DFT results

Formula  Space group  Theory  Total magnetic moment per atom [Bohr magnetons per atom]
LiCa2CuP2  Pnma  r²SCAN  0.00